DFT results

Q: What does r²SCAN give for a neutral vacancy on the Hf sublattice (site 1 of 2) in a sheet of ordered HfTe1.5S1.5 (32-atom supercell)?
A: The density of states within about 0.4 eV of the Fermi level is 0.122 states/eV per atom.

Q: What does PBEsol give for Th8Al15Zn in R-3m?
A: The density of states within about 0.4 eV of the Fermi level is 0.843 states/eV per atom.